crystal & case & functional & remark & result \\
\hline
polar orthorhombic (Pca21) Hf0.5Zr0.5O2 with Ce on 3.12% of the cation sites & stress-free, one quasi-random Zr16Hf15CeO64 cell, single domain, axis 1 the long one and 3 along the polarization as counted from fluorite & r2SCAN & not checked against measurements & piezoelectric stress constant e33 -1.43 C/m²; piezoelectric stress constant e31 -1.88 C/m²; piezoelectric stress constant e32 -1.68 C/m²; piezoelectric stress constant e15 -0.28 C/m²; piezoelectric stress constant e24 0.68 C/m² \\
wurtzite AlN alloyed with Er at 8.33% of the cation sites & zero stress, single Al$_{44}$Er$_4$N$_{48}$ SQS, monodomain state & LDA & not checked against measurements & piezoelectric stress constant e33 1.84 C/m²; piezoelectric stress constant e31 -0.71 C/m²; piezoelectric stress constant e15 -0.36 C/m²; e31,f -1.43 C/m² \\